Simulation summary

Compound	Space group	Method	Remark	Result
Gd2CoGe2	C2/m	DFT-r2SCAN	-	elastic modulus c46 2.0 GPa
RaCa2MgSi2O8	P-3	DFT-r2SCAN	-	nearest-neighbour bond length d(Si–O) 1.61 angstrom; nearest-neighbour bond length d(Mg–O) 2.09 angstrom; nearest-neighbour bond length d(Ca–O) 2.31 angstrom; nearest-neighbour bond length d(Ra–O) 2.84 angstrom
Ca2YSbO6	Pc	DFT-r2SCAN	-	theoretical bandgap 4.73 eV
Li3Y3TiS8	R-3m	DFT-r2SCAN	-	EFG V_zz (Ti) -0.37 ×10²¹ V/m²; η of the EFG at Ti 0.00; magnitude of e²qQ/h at the Ti site 2.19 MHz; highest ν_NQR(Ti) 0.470 MHz
Rb3H3As2O8	P1	DFT-HSE06	-	theoretical bandgap 5.79 eV
CePaCo2P2	P-3m1	DFT-r2SCAN	-	mean energy of the filled protactinium 5f states measured from the Fermi level -1.39 eV; electron occupation of the 3d subshell per cobalt atom 7.9; mean energy of the filled cobalt 3d states measured from the Fermi level -1.83 eV; electron occupation of the 3p subshell per phosphorus atom 3.6; mean energy of the filled phosphorus 3p states measured from the Fermi level -3.83 eV
BaAuInSn2	I4mm	DFT-r2SCAN	-	resistivity × MFP, worst axis 32.4 ×10⁻¹⁶ Ω m²
PuRuSi	Pnma	DFT-r2SCAN	-	electron occupation of the 3p subshell per silicon atom 2.4; mean energy of the filled silicon 3p states measured from the Fermi level -3.43 eV
Ca3Cu9Ga2	Immm	DFT-r2SCAN	-	ħω_p (intraband, unscreened) 4.84 eV; unscreened plasma energy (minimum over polarisation directions) 2.79 eV; lowest plasmon frequency 11.84 eV; LSPR quality factor −ε′/ε″ (λ = 633 nm) 0.90; α_s (opaque sample) 31 %; luminous transmittance T_lum for a 10 nm thin film 39 %
Mg2ZrZn6	P6/mmm	DFT-r2SCAN	-	reflection dip wavelength λ_dip 460 nm; reflectivity at the bottom of the spectral dip 57 %
LaGaAl2	Amm2	DFT-r2SCAN	-	lanthanum 5d density of states at the Fermi energy per eV per lanthanum atom 0.47; lanthanum 4f density of states at the Fermi energy per eV per lanthanum atom 0.068; gallium 4s density of states at the Fermi energy per eV per gallium atom 0.018; gallium 4p density of states at the Fermi energy per eV per gallium atom 0.21; aluminum 3p density of states at the Fermi energy per eV per aluminum atom 0.21
Ba3MgPt2O9	P-3m1	DFT-r2SCAN	metallic, and in good metals electrons carry most of the heat	ratio of bulk modulus to shear modulus 1.91; longitudinal elastic wave velocity (v_l) 5.47 km/s; transverse sound velocity 3.04 km/s; Debye-averaged speed of sound 3.38 km/s; Debye temperature θ_D 425 K; κ_ph,min 1.1 W/(m K)